Calculated properties

r²SCAN+rVV10 run on Y9In3N2 (P-3m1), Sn substituting for In (site 2 of 2), 1 in 6 finished: density of electronic states g(E) within roughly 0.4 eV on either side of the Fermi level = 0.713 states/eV per atom
r²SCAN+rVV10 run on monoclinic Al₃GaIn₃P₇ (Cm), neutral vacancy on the phosphorus sublattice (site 7 of 7), periodic cell with 42 atoms (remark: doubtful: the moment doesn't fit the electron count, so bands are partly filled on this k-mesh) finished: cell spin magnetic moment = 0.797 μB, largest local spin magnetic moment μ_spin = 0.058 μB
HSE06 hybrid DFT run on monoclinic Hg₂MgSSe₂ (Cm) finished: theoretical band gap Eg = 0.70 eV
SevenNet-0 (machine-learned potential) run on Ca2IrO4 (Cmmm), neutral O vacancy (5-fold site), 28-atom cell, from the pure elements finished: E_f = 3.83 eV
HSE06 hybrid DFT run on EuCdSn (P63mc), (10-10) surface, 16.9 Å film (remark: doubtful: it includes the strain energy of another functional's geometry) finished: γ_surf = 1.06 J m⁻²
DFT (PBEsol) run on tetragonal BLa₂Pd₄Pt₂ (I4/mmm), nickel substituting for platinum, 1 out of 8 finished: density of electronic states g(E) within roughly 0.4 eV on either side of the Fermi level = 0.355 states/eV per atom
r2SCAN meta-GGA run on orthorhombic MnSbTi (Pnma) (remark: doubtful) finished: enthalpy of formation = -0.40 eV/atom
HSE06 hybrid DFT run on ZnSiO3 (Ibam), As substituting for Zn, 1 in 8 finished: theoretical largest eigenvalue gap in the neighborhood of the Fermi level = 2.814 eV, theoretical highest occupied to lowest unoccupied eigenvalue gap = 2.294 eV, cell spin magnetic moment = 1 μB, largest local spin magnetic moment μ_spin = 0.311 μB
r2SCAN meta-GGA run on hexagonal Al₂CIn (P6₃/mmc), zinc substituting for indium, 1 out of 8 finished: substitution energy E_sub = 0.22 eV
r²SCAN+rVV10 run on Tl2SeBr6 (I4/m), (101) surface, 17.7 Å film (remark: doubtful: it includes the strain energy of another functional's geometry) finished: γ_surf = 0.14 J m⁻²
HISS run on tetragonal BaCoRhSn₂ (P4/nmm) finished: density of electronic states g(E) within roughly 0.4 eV on either side of the Fermi level = 0.513 states/eV per atom
r²SCAN-L run on cubic Hf₆PdSb (Pm-3) finished: density of electronic states g(E) within roughly 0.4 eV on either side of the Fermi level = 0.953 states/eV per atom
r²SCAN+rVV10 run on Zn4HfSnO8 (P2/m) finished: theoretical largest eigenvalue gap in the neighborhood of the Fermi level = 2.267 eV, theoretical highest occupied to lowest unoccupied eigenvalue gap = 2.267 eV
rev-vdW-DF2 run on PbSnTe₂, (11-20) surface slab, approximately 9 Å thick, {110} in cubic notation, with selenium replacing the outermost tellurium finished: electron affinity χ = 3.92 eV
DFT (PBEsol) run on Sc3Cu (Pnma), (010) surface, 8.7 Å film finished: work function Φ = 3.20 eV
r²SCAN+SOC run on trigonal IrKS₂ (P-3m1) (remark: doubtful: it includes the strain energy of another functional's geometry) finished: enthalpy of formation = -0.89 eV/atom
r2SCAN meta-GGA run on Au₂CaMg, (10-10) surface slab, thickness t ≈ 9 Å (ordered-cell indices) finished: density of electronic states g(E) within roughly 0.2 eV on either side of the Fermi level = 0.392 states/eV per atom
PET-MAD-S 1.6 (machine-learned potential) run on Cu5Al11 (P4mm) finished: enthalpy of formation = -0.09 eV/atom
HSE06 hybrid DFT run on Au3In (Pm-3m), neutral Au interstitial, 32-atom cell finished: density of electronic states g(E) within roughly 0.4 eV on either side of the Fermi level = 0.255 states/eV per atom
r2SCAN meta-GGA run on Pd4AuIn (C2/m), (010) surface, 3.9 Å film finished: γ_surf = 1.55 J m⁻²
r²SCAN+rVV10+SOC run on tetragonal CoNPdSr₂ (P4/mmm), potassium substituting for strontium, 1 out of 12 (remark: doubtful: it includes the strain energy of another functional's geometry) finished: substitution energy E_sub = 1.85 eV
DFT (PBEsol) run on trigonal Cd₄MgO₈Zn₃ (P3m1), neutral vacancy on the zinc sublattice (site 1 of 3), periodic cell with 48 atoms (remark: doubtful: the moment doesn't fit the electron count, so bands are partly filled on this k-mesh) finished: cell spin magnetic moment = 1.702 μB, largest local spin magnetic moment μ_spin = 0.277 μB
DFT (PBEsol) run on rhombohedral RbS₂Tb (R-3m), neutral vacancy on the rubidium sublattice, periodic cell with 28 atoms finished: mean outward relaxation of the nearest neighbours around the defect = 0.048 Å, largest displacement magnitude among host-lattice atoms = 0.117 Å
DFT (PBEsol) run on PdSr₂, (001) surface slab, about 10 Å thick, with lanthanum in place of the outermost strontium finished: work function Φ = 2.53 eV
PET-MAD-S 1.6 (machine-learned potential) run on orthorhombic BNi₂Pd (Cmcm), carbon substituting for boron, 1 out of 6 finished: substitution energy E_sub = 1.68 eV
r2SCAN meta-GGA run on beta-iron disilicide, copper substituting for silicon (site 1 of 2), 1 out of 16 finished: cell spin magnetic moment = 3 μB, largest local spin magnetic moment μ_spin = 1.498 μB
DFT (PBEsol) run on triclinic CuF₅Hg (P-1), neutral antisite mercury on the copper sublattice, 28-atom host supercell, chemical potentials taken from the elemental phases finished: E_f = 1.31 eV
PET-OMat-S (machine-learned potential) run on cubic Co₄Ga₄Hf₄Ir₃Rh (P-43m) finished: transverse wave speed cT in a polycrystalline solid = 1.969 km s⁻¹, elastic Debye temperature θD = 268.1 K
HSE06 hybrid DFT run on orthorhombic KO₆Ru₂Sc (100) (Imm2), 8.4 Å thick film finished: largest local spin magnetic moment μ_spin = 1.217 μB
DFT (PBEsol) run on TaNb2Mo3 (Cmm2), (010) surface, 11.4 Å film finished: work function Φ = 4.61 eV
DFT (PBEsol) run on orthorhombic Pt₅RhY₂ (Pbam), neutral vacancy on the platinum sublattice (site 2 of 3), periodic cell with 32 atoms finished: density of electronic states g(E) within roughly 0.4 eV on either side of the Fermi level = 0.757 states/eV per atom
r²SCANh run on NaIn2GaF6 (Fm-3m) finished: theoretical largest eigenvalue gap in the neighborhood of the Fermi level = 4.083 eV, theoretical highest occupied to lowest unoccupied eigenvalue gap = 4.083 eV